DFT results

Li2NiVF7 (Imma, No. 74) by PBE+U -> volume per atom 12.1 Å³ per atom
V6O7F5 (Amm2, No. 38), Amm2 order with 62% unlike pairs by PET-OMat-S (machine-learned potential) -> volume per atom 11.5 Å³ per atom
WSSe, nanosheet, +2% uniaxial strain along a shortest lattice vector by HSE06@PBE -> calculated band gap Eg 2.03 eV
HfVO4 (P4/mmm, No. 123), at 9 GPa by PBEsol -> density of electronic states g(E) within roughly 0.2 eV on either side of the Fermi level 0.335 states/eV per atom, DOS spin polarization near EF 100 %, largest atomic spin magnetic moment 1.066 μ_B